DFT results

| Formula | Symmetry | Case | Theory | Remark | Result |
|---|---|---|---|---|---|
| zircon-type hafnium(IV) silicate | - | Si_Hf-B_Si pair, charge -2, Cs symmetry, local vibrational mode: the 3rd highest of 3, in a phonon gap | r²SCAN | - | vibration angle of the defect's B atom with respect to the c-axis 90 ° |
| wurtzite gallium mononitride | P63mc, #186 | F_i-P_N pair, charge +3, C1 symmetry, local vibrational mode: the 5th highest of 5, in a phonon gap | r²SCAN | the structure may be metastable in r2SCAN | vibration angle of the defect's P atom with respect to the c-axis 77 ° |